the Cr (100)/Ba2In2O5 (100) interface was studied in r²SCAN+rVV10, where its shortest interatomic distance across the interface equals 1.95 angstrom.
the W2C (010)/CaSb2O6 (11-20) interface, fit 2 was studied in r²SCAN+rVV10, where its shortest interatomic distance across the interface equals 1.82 angstrom and its interfacial dipole shift equals 0.0151 eV.
Within r²SCAN+rVV10, the ScGe (010)/MoO3 (100) interface is found to have a shortest interatomic distance across the interface of 2.07 angstrom and an interfacial dipole shift of -3.74 eV.
the PtTe2 (0001)/Ta3N5 (001) interface was studied in r²SCAN+rVV10, where its shortest interatomic distance across the interface equals 3.03 angstrom and its interfacial dipole shift equals -0.215 eV.
Within r²SCAN+rVV10, the W2C (101)/SrSi6N8 (110) interface, fit 2 is found to have a shortest interatomic distance across the interface of 1.83 angstrom.
the YSe (100)/Sb2S3 (100) interface was studied in r²SCAN+rVV10, where its shortest interatomic distance across the interface equals 2.62 angstrom and its interfacial dipole shift equals -1.53 eV.
Within r²SCAN+rVV10, the W2C (010)/BeS (110) interface is found to have a shortest interatomic distance across the interface of 1.75 angstrom.
Within r²SCAN+rVV10, the TaO2 (100)/Ba2ZnO3 (010) interface is found to have a shortest interatomic distance across the interface of 2.79 angstrom and an interfacial dipole shift of 2.05 eV.